An ultrathin sheet of Al3BN4 was studied in r²SCAN+D4 (remark: doubtful: it includes the strain energy of another functional's geometry), where its ΔE_mix vs. isostructural 2D BN and 2D AlN equals 203.6 meV/atom.